DFT results

compound  symmetry  system  theory  remark  result
α-cristobalite SiO2(101) surface with 4.9 single silanol groups per nm²  -  band of the symmetric Mo-Cl stretch of Cl bonded to Mo (one mode per cell) at the reacting site before the step O-MoCl4* + H2O + H2O → O-MoCl3(OH)* + HCl + H2O (earlier: MoCl5 binds at O-H and loses Cl as HCl), lateral cell size 1.6 nm²  PBEsol  such values missed their lab check in r2SCAN+rVV10  band position (harmonic approximation) 404 1/cm
the gas-phase ion-pair formation e⁻ + ZrH2F2 → ZrH2F⁺ + F⁻ + e⁻  -  -  CCSD(T)//ωB97X-D3(BJ)  not checked against measurements  thermodynamic threshold energy at 0 K 11.15 eV
monoclinic ZrO2  P21/c  Rh at the Zr position (Rh_Zr), net spin moment: 1 μB for charge -4, 0 μB for charge -5, metastable defect configuration for charge -5  DD-r²SCAN  one charge is never the lowest (negative U); it has rearranged away from the named sites  mass-weighted structural difference ΔQ = (Σ m_i ΔR_i²)^½ between charge states -4 and -5 8.50 amu^½ Å; largest atomic displacement between the -4 and -5 charge states 0.74 Å
α-Al2O3  R-3c  C on O's site next to C on O's site, charge +2  r2SCAN  such values missed their lab check  O 1s E_B(defective) − E_B(pristine) in the initial-state picture for an atom 3.4 Å from the defect centre 1.10 eV; O 1s E_B(defective) − E_B(pristine) in the initial-state picture for an atom 3.8 Å from the defect centre 0.89 eV
amorphous InGaZnO4 of low density (5.53 g/cm³)  -  O atom (neighbours Ga at 1.81 Å (which has 3 O), In at 2.16 Å (5 O), In at 2.18 Å (6 O); 3.17 Å from the defect) at an O vacancy (charge +1; the missing O was bonded to 3 In and 1 Ga; nearest metals In at 1.8 Å, Ga at 2.0 Å, In at 2.5 Å, In at 2.6 Å and Zn at 3.2 Å)  HSE06 on r²SCAN geometries  a learned potential made the glass; this form is never the stable one in HSE06  s-projected atomic spin population (PAW sphere) 0.004 electrons; p spin population ρ_p inside the atom's PAW sphere 0.054 electrons
first intermediate in the aqueous cleavage of the Si-O bond of Si(CH=CH2)(OH)2-OSiH3 (a cluster model of a low-k film or a silane's monolayer) by HF with H3O⁺  -  3 further explicit waters, etchant at 1 mol/L, its parts already together, associative path; at this point: adduct  ωB97M-V/SMD//B3LYP-D4  -  Si–O(leaving group) Wiberg bond index 0.49; net atomic charge of the silicon centre from intrinsic atomic orbitals 1.81 e; IAO charge on the leaving O -0.99 e; Wiberg bond order of the new Si–F bond 0.48
*C2H2 → *CHC + *H over Pt(111)  -  -  rev-vdW-DF2  -  C-H bond length in the transition state (breaking bond) 1.58 Å; ν‡ (magnitude of the imaginary frequency, fixed slab) 926 1/cm; net Bader charge of the adsorbate at the transition state -0.18 e; change in forward activation energy on including zero-point energy -0.17 eV
rutile TiO2 with 2 Al for Ti and 1 O vacancy in 16 formula units  -  one quasi-random cell, stress-free, space group Cm, the ideal rutile cell's axes a ≤ b  r²SCAN+rVV10  not checked against measurements; the cell is polar, so this may be a frozen ferroelectric's response; undoped rutile TiO2 comes out much too soft; includes local shifts around the defects  ionic polarisation using formal charges 2.2 μC/cm2
reactant complex of the gas-phase reaction HfCpCl3 + B(OH)(OSiH3)2 → Hf(OB(OSiH3)2)CpCl2 + HCl  -  singlet; second reactant: a molecular model of boron's hydroxyl; surface modeled: silica  ωB97X-D3(BJ)  -  ΔS(298 K, 1 bar) relative to separated reactants -199.2 J/(mol K); Hirshfeld fragment charge (first reactant) -0.07 e
isolated neutral Cl–Ca atom pair  -  lowest-lying state found, measured from the free-atom dissociation limit  scalar-relativistic MP2  not checked against measurements  interaction energy ΔE_int at 1.8 Å 0.443 eV; interaction energy ΔE_int at 2 Å -2.619 eV
B2H6 adsorbed on bare Si(100), with buckled dimers (p(2×2))  -  coverage 0.85 per nm², reacted: 1 of its B on 1 Si, 1 of its H on 1 Si, rearranged, and in the adsorbate 1 B-H bond opened  ωB97M-V//r²SCAN+rVV10  the same calculation in r2SCAN+rVV10 missed its lab check; other products may be lower  energy of reactive adsorption from the gas phase, negative for exothermic adsorption -1.33 eV
additional O atom in a-Ta50C25N25  -  average over simulation cells, without tunneling correction  r²SCAN + harmonic transition-state theory  not checked against measurements; a saddle's energy may be too low, if the glass itself settled; a most stable site has a host atom moved to another place, and a lower one may have been missed; mostly host atoms move at a saddle, so the prefactor is poor; for H in metallic glasses such barriers are mostly above the measured ones; a learned potential made the glass; may be off by several orders of magnitude  diffusion coefficient at 25 °C as log₁₀(D/(m²/s)) -48.1; diffusion coefficient at 100 °C as log₁₀(D/(m²/s)) -39.8; diffusion coefficient at 400 °C as log₁₀(D/(m²/s)) -25.0
bare Ru(0001)  -  reaction [C5H6O2]H* + Ru(EtCp)2 → [C5H6O2]Ru(EtCp)* + EtCpH (Ru(EtCp)2 = bis(ethylcyclopentadienyl)ruthenium) at a full inhibitor layer of acetylacetone (enol) (bound by Hacac → C5H7O2* + ½ H2; 2.5 per nm²), 1.57 nm² cell  r²SCAN+rVV10  -  H–C distance between the reacting atoms in the transition state 1.40 Å; Ru–O distance between the reacting atoms in the transition state 2.30 Å; O–H distance between the reacting atoms in the transition state 1.20 Å; minimum reacting Ru-C separation at the transition state among 5 2.16 Å; longest of the 5 reacting Ru–C distances at the transition state 2.92 Å
isolated neutral Hf–Re atom pair  -  lowest-lying state found, measured from the free-atom dissociation limit  scalar-relativistic LDA  not checked against measurements  interaction energy ΔE_int at 1 Å 254.8 eV
clean RuAl(110) surface after uptake of 8.0 N atoms/nm²  -  lateral cell area of 1.00 nm²  r²SCAN+rVV10  r2SCAN+rVV10's magnetism here may be an artefact; this coverage is unstable against its neighbours, or a lower structure was missed; this method missed its lab check on level shifts  work function Φ 5.59 eV; ΔWF vs. unmodified surface 0.76 eV
scission of surface-bound RhCl(CO) into surface-bound RhCl and CO on Rh(211)  -  -  harmonic transition-state theory on r²SCAN+rVV10//rev-vdW-DF2  the same calculation in rev-vdW-DF2 missed its lab check on barriers; the slab's lower magnetic state isn't used  log10 of the forward rate constant in s⁻¹ at 200 °C 9.9; log10 of the forward rate constant in s⁻¹ at 300 °C 10.4; log10 of the forward rate constant in s⁻¹ at 400 °C 10.8; log₁₀(k_−1/s⁻¹), reverse step, per site with θ = 1 for each reacting adsorbate, T = 300 °C 9.0
antipolar ZrO2 (orthorhombic, Pbca, No. 61) with cation-site occupancies of 12.5% La and 6.25% Ge and a compensating O-site vacancy fraction of 3.12%  -  σ = 0, single SQS configuration, Zr26La4Ge2O62  r²SCAN+rVV10  not checked against measurements; the antipolar phase is strongly distorted  shortest pseudocubic lattice parameter 5.125 Å; length of the middle pseudocubic axis 5.164 Å; length of the longest pseudocubic cell edge 5.274 Å
a Ga dangling bond (backed by two As and one O) with added F near the interface of Al2O3 on cation-terminated In0.5Ga0.5As(001)  -  0.3 Å into the In0.5Ga0.5As from interface 2, the lower cation-terminated (001) face of In0.5Ga0.5As against Al2O3  HISS  one site in one model; shallow levels aren't counted; a lower structure may be missing; the passivant also bonds to other atoms  lowest-energy charge state over the entire In0.5Ga0.5As bandgap 0.00 e
amorphous oxide with a metal composition of In:Ga:Zn = 10:1:1  -  O atom (bonded to 3 In and 1 Ga; 3.68 Å from the defect) at an O vacancy (charge +2; the missing O was bonded to 2 In and 1 Ga; nearest metals In at 2.0 Å, In at 2.2 Å, Ga at 2.3 Å, In at 3.6 Å and Zn at 3.8 Å)  HSE06 on r²SCAN geometries  such values missed their lab check; a learned potential made the glass; includes a lasting rearrangement of the glass  C_Q (e²qQ/h) of ¹⁷O 2.40 MHz
reaction Ge(GeH3)Cl3(g) + e⁻ → GeCl3⁻(g) + GeH3(g)  -  -  r²SCAN-D4//ωB97X-D3(BJ)  not checked against measurements  thermodynamic threshold energy at 0 K -1.01 eV
the gas-phase dissociative electron attachment e⁻ + ZrCl(NH2)3 → ZrCl(NH2)2 + NH2⁻  -  -  r²SCAN-D4//ωB97X-D3(BJ)  not checked against measurements  thermodynamic threshold energy at 0 K 3.53 eV
reaction HCl* → Cl* + H* on Al/Ni-terminated NiAl(110) precovered with 8.5 Cl per nm²  -  simulation cell of 0.94 nm² in the surface plane  rev-vdW-DF2  this method missed its lab check on clean surfaces' barriers; the barrier may be too high, as the path starts above the reactants' lowest state  activation energy (E_a) relative to the adsorbed reactant state 1.05 eV; transition-state energy relative to the separately adsorbed products 0.84 eV; transition-state energy relative to the gas-phase reactant 0.91 eV; ΔE_a,app (covered − clean), with gas-phase reference states 0.99 eV
Nb single atom on pristine 2D hexagonal bilayer SiO2, free-standing  -  -  r²SCAN+rVV10  not checked against measurements  through-plane migration barrier across the sheet from the landing site 0.71 eV; barrier to cross the sheet from its most stable binding site 1.24 eV
InAs (F-43m) at a substitutional S doping level of 6.6×10²⁰ cm⁻³ (As-site dopant fraction x = 3.7%)  -  periodic impurity array (q = 0), undoped r2SCAN+rVV10 latt. params., w/o SOC  LAK on r²SCAN geometries  the same calculation in HSE06 missed its lab check; the sampled k-points may miss some valleys  upward shift of the absorption onset energy (pristine host, same electron density, uniform neutralising background) 1.323 eV; conductivity effective mass of the undoped host with an equal electron concentration in jellium 0.253 m0; unscreened plasma energy ħω_p of the undoped host at the same electron density in jellium 1.90 eV